Calculated properties

According to r2SCAN, a (023) slab of monoclinic PPd5 [C2/m, No. 12] has a surface energy of 1.4 J/m².
According to r2SCAN, orthorhombic SZr2 [Pnnm, No. 58] has a magnetic moment of 0.0 μB per atom.
According to r2SCAN, monoclinic Ba2CaP6Si4 [P21/m, No. 11] (no spin) has a theoretical band gap of 0.8 eV.
According to r2SCAN, rhombohedral CNZr2 [R-3m, No. 166] has a theoretical band gap of 0.0 eV.
At the the RPA on the volume (on r2SCAN's orbitals) level, orthorhombic BHf3N2 [Immm, No. 71] shows a volume by the RPA of 12.22 Å³ per atom.
According to r2SCAN+rVV10, BaCdPF [P4/nmm] has a volume of 22 Å³ per atom.
At the derived from the RPA on the spins' coupling (on r2SCAN+U's orbitals) level, monoclinic Ca6Co3FeO12 [C2, No. 5] (remark: too small to rank the orders) shows a lead of the best antiparallel order over parallel spins by the RPA of -1.1 meV per magnetic atom.
According to PBEsol+DMFT at 600 K with a fixed double counting, paramagnetic, tetragonal MnNi2 [I41/amd, No. 141] has a paramagnet's gap by DMFT of 0.0 eV, a largest instantaneous local moment along one axis by DMFT of 3.66 μB and a paramagnet's largest lasting local moment along one axis by DMFT of 3.50 μB.
At the r2SCAN+U level, hexagonal Mo3Ni2O8 [P63mc, No. 186] (remark: the magnetic order is undecided) shows a magnetic moment of 0.3 μB per atom.
At the r2SCAN level, cubic GeS4Te4V4 [F-43m, No. 216] (remark: not an altermagnet) shows a spin polarisation of a current along its best direction of 0.00 %, a largest altermagnetic splitting of 0.00 eV and a mean altermagnetic splitting of 0.000 eV.
According to HSE06, orthorhombic AsCaFeO5 [P212121, No. 19] has a theoretical least direct gap of 3.42 eV, a density of 4.09 g/cm³ and an energy above competing phases of 51 meV/atom.
At the r2SCAN+U+rVV10 level, triclinic Mn3O12Se4 [P-1, No. 2] shows a theoretical least direct gap of 0.80 eV.
At the r2SCAN+U level, CaCuO2 [Cmmm] shows a magnetic moment of 0.0 μB per atom.
At the r2SCAN level, cubic Ba3Ga4Ir4 [I-43m, No. 217] shows a formation energy of -0.5 eV per atom.
At the r2SCAN level, HfRhZn [Cmcm] shows a volume of 16 Å³ per atom.
According to r2SCAN, RbK2Cu3As2 [R-3m] has a shear modulus of 14 GPa and a Young's modulus of 36 GPa.